DFT results

compound & system & theory & remark & result \\
\hline
reaction Zn(Me-amd)* → Zn* + Me-amd* on Ru(0001) & Me-amd: N,N'-dimethylacetamidinate & optB88-vdW//rev-vdW-DF2 & this method puts whole depositions too far uphill & reaction energy for separately adsorbed reactants and products -0.37 eV \\
H-covered GaN(0001), with one In atom in the nearest like top site that isn't bonded to the site & reaction H* + H* → H2(g) (recombinative desorption) at two neighbouring top atoms (Ga-H and Ga-H), H-covered to 0.75 monolayer, 1.05 nm² periodic surface cell & rev-vdW-DF2//r2SCAN+rVV10 & not checked against measurements; a state may be no true minimum & reaction energy with products still adsorbed 2.09 eV; desorption energy of the gas-phase product 0.13 eV \\
elementary step CH$_{2}$NH$_{2}$* + * → CH$_{2}$* + NH$_{2}$* on Mo(110) & - & optB88-vdW//rev-vdW-DF2 & not checked against measurements & reaction energy for separately adsorbed reactants and products -0.90 eV \\
amorphous SiO2 with 4.1 OH per nm² & reaction Al(iBu)3 → AlC8H18* + C4H9* (Al(iBu)3 = triisobutylaluminium), 1.45 nm² cell & ωB97M-V//r2SCAN+rVV10 & not checked against measurements; one patch of a glass that a learned potential made; the slab has a lower form & ΔE, separated reactants → adsorbed products, annealed surface -2.03 eV \\
native cobalt oxide, modelled as wurtzite CoO(0001) with 5.7 bridging OH/nm² & reaction [C5H7O2]* + HfCl4 → Cl* + [C5H7O2]HfCl3* at a full inhibitor layer of acetylacetone (enol) (bound by Hacac + OH* → C5H7O2* + H2O; 2.8 per nm²), lateral cell area: 1.40 nm² & rev-vdW-DF2//r2SCAN+rVV10 & not checked against measurements; other bonds change too; this method nearly closes the oxide's gap & reaction energy with the products still adsorbed, referenced to the separated reactants -2.35 eV \\
fragmentation of surface-bound Ir(cyclo[C(CHCH$_{3}$)CHCHCHCH]) into Ir and cyclo[C(CHCH$_{3}$)CHCHCHCH] adsorbates on the (110) face of IrAl (Al/Ir-terminated) & - & r2SCAN+rVV10//rev-vdW-DF2 & this method puts whole depositions too far uphill & reaction energy for separately adsorbed reactants and products 0.91 eV \\
elementary step CH$_{2}$C(O)O* + * → CH$_{2}$* + CO$_{2}$* on Ni(111) & - & rev-vdW-DF2 & not checked against measurements & reaction energy for separately adsorbed reactants and products 0.13 eV \\
Al(CH$_{3}$)F$_{2}$* → Al(CH$_{3}$)F* + F* on W(110) & - & RPBE//rev-vdW-DF2 & this method puts whole depositions too far uphill & reaction energy for separately adsorbed reactants and products 0.52 eV \\
reaction acac* → CH$_{3}$C(O)CC(CH$_{3}$)O* + H* on Al/Rh-terminated RhAl(110) & acac: acetylacetonate & optB88-vdW//rev-vdW-DF2 & not checked against measurements & reaction energy for separately adsorbed reactants and products -0.14 eV \\
the reaction SiClI* → SiCl* + I* on Si-terminated tetragonal WSi2(112) & - & RPBE//rev-vdW-DF2 & not checked against measurements & reaction energy for separately adsorbed reactants and products -0.40 eV \\
C$_{2}$H$_{5}$* → C$_{2}$H$_{4}$* + H* on Rh(211) & - & optB88-vdW//rev-vdW-DF2 & not checked against measurements & reaction energy for separately adsorbed reactants and products -0.37 eV \\
reaction Cu(CF3C(O)CC(CF3)O)(hfac)* → Cu(hfac)* + CF3C(O)CC(CF3)O* on Cu(111) & hfac: hexafluoroacetylacetonate & r2SCAN+rVV10//rev-vdW-DF2 & this method puts whole depositions too far uphill & reaction energy for separately adsorbed reactants and products 0.14 eV \\
formation of cyclo[CH(SiCl$_{2}$)CHCHCHCH]* and Cl* from cyclo[CH(SiCl$_{3}$)CHCHCHCH]* on the NiSi(111) facet with Ni/Si termination & - & rev-vdW-DF2 & not checked against measurements & reaction energy for separately adsorbed reactants and products -1.17 eV \\
β-Si3N4(0001) with 6.0 OH and 6.0 NH per nm² & reaction O-H* + Ru(EtCp)2 → O-Ru(EtCp)* + EtCpH (Ru(EtCp)2 = bis(ethylcyclopentadienyl)ruthenium), 1.50 nm² cell & ωB97M-V//r2SCAN+rVV10 & not checked against measurements; the slab has a lower form & reaction energy with the products still adsorbed, referenced to the separated reactants 0.81 eV; reaction energy from the separated reactants to the separated products 2.10 eV; net reaction energy with reactants and products at infinite separation and the surface annealed 1.93 eV; E$_{des}$ of the gaseous product 1.29 eV \\
hydroxylated ZrO$_{2}$ (monoclinic) ($\bar{1}$11), 4.5 bridging OH/nm^2 & reaction O-H* + O-Zr(NEtMe)3* → (O)2Zr(NEtMe)2* + HNEtMe (later ligand exchange; following O-H* + Zr(NEtMe)4 → O-Zr(NEtMe)3* + HNEtMe; the grafted Zr is bonded to two O of the surface), 1.33 nm² slab cell & r2SCAN+rVV10 & not checked against measurements & ΔE$_{r}$ at the best site identified, products at infinite separation 0.83 eV; reaction energy with products still adsorbed 0.62 eV \\
the reaction Mo(CO)4* → Mo(CO)3* + CO* on Si-terminated Mo3Si(110) & - & optB88-vdW//rev-vdW-DF2 & this method puts whole depositions too far uphill & reaction energy for separately adsorbed reactants and products -0.74 eV \\